Calculated properties

Compound & Space group & System & measured & Functional & Remark & Result \\
\hline
rhombohedral WCo3 & R-3m & cell parameters taken from NbCo3 & - & r²SCAN & - & electronic density of states near the Fermi level (within about 0.4 eV) 0.614 states/eV per atom; spin polarisation in the vicinity of the Fermi level -8.25 %; highest spin moment of any atom 0.916 μB \\
trigonal HfCr3Al2C2 & P3m1 & - & - & GGA-PBEsol & - & lowest ω_opt(Γ) (< 0 if imaginary) 85.13 cm^-1 \\
AuSbTe & C2/c & - & - & r²SCAN+SOC & doubtful: it includes the strain energy of another functional's geometry & formation enthalpy -0.13 eV per atom \\
AgGaSnSe4 & Imma & - & - & WC & doubtful: the average over energy may be far from the value at the Fermi level itself, and can even change the other way & electronic density of states near the Fermi level (within about 0.4 eV) 0.278 states/eV per atom \\
orthorhombic NbGe2 & Pnma & - & NbGe2 (hexagonal, P6222): formation enthalpy = -87.1 kJ/mol (298 K, derived from disproportionation temperature and thermodynamic data) & optB88-vdW & doubtful: it includes the strain energy of another functional's geometry & formation enthalpy -0.12 eV per atom \\
orthorhombic VCu2 & Immm & - & - & GGA-PBEsol & - & cell volume per atom 11.8 Å³/atom \\
C8H8N2O2 & C2/c & at 3 GPa & - & HSE06+D3 & - & theoretical minimum direct band gap 3.567 eV \\
monoclinic SbS2 & C2/m & (001) plane strained biaxially by +1.5% & - & r²SCAN+D3(BJ) & - & average electron effective mass 0.73 m₀ \\